At the optB88-vdW level, monoclinic Hf3TiSe8 (C2/m, monoclinic) ([100], [010] shear strain component = +4.5%) shows an energy relative to the unstrained cell of 1.806 meV/atom and a shear stress of 0.517 GPa.
At the LDA (VWN) level, Sr3MgO4 (P4/mmm) (on the lattice of Ca3MgO4) shows a calculated band gap of 2.36 eV.
According to r²SCAN, trigonal SnZnO2 (P3m1, trigonal) (remark: doubtful: it includes the strain energy of another functional's geometry) has a formation energy of -1.26 eV/atom.
At the GGA-PBEsol level, rhombohedral CdZn4S5 (R3m, rhombohedral) shows a mean electron effective mass of 0.16 m_e.
At the GLLB-SC level, rhombohedral Ag2ClBr (R-3m, rhombohedral) (ε_biax = -3% in the (0001) plane) shows a calculated band gap of 2.00 eV.
At the rev-vdW-DF2 level, PbSiCSn (Pmm2) (+1% uniaxial strain along [010]) (remark: doubtful) shows an energy relative to the unstrained cell of 0.559 meV/atom.
At the PET-OMat-S (machine-learned potential) level, rhombohedral K4ZnCSe (R3m, rhombohedral) (ε_biax = -3% in the (0001) plane, all other strains zero) shows an energy relative to the unstrained cell of 7.503 meV/atom and a mean in-plane stress, positive in tension of -1.329 GPa.
According to revTPSS, HfMoO5 (I4mm) (remark: doubtful: it includes the strain energy of another functional's geometry) has a formation energy of -2.36 eV/atom.
According to GGA-PBEsol, hexagonal CsScBr3 (P63/mmc, hexagonal) has a density of 4.390 g/cm³, a mean distance to the nearest neighbour of 2.924 Å, a lattice constant a of 7.713 Å, a lattice constant c of 6.131 Å and a mean distance from the Sc site to its 8 nearest neighbours of 2.798 Å.
According to HSE03, a 2D slab of MoSnS4 (using the VSnS4 cell parameters) (remark: doubtful: this k-mesh is coarse for a metal) has a work function of 5.91 eV.
At the r²SCAN level, Al6P2As3Sb (Cm) (+1.6% uniaxial strain along [001]) shows a mean electron effective mass of 0.32 m_e.
According to GGA-PBEsol, monoclinic Mo3CrN4 (P2/m, monoclinic) (ε_biax = +2% in the (001) plane) (remark: doubtful) has a calculated band gap of 0.00 eV.